Simulation summary

compound, symmetry, functional, elastic constant C44 [GPa], elastic constant C55 [GPa], elastic constant C66 [GPa]
TiTa₂Nb₂B₆ (titanium tantalum niobium boride), Cmmm, r2SCAN meta-GGA, 241, 263, 223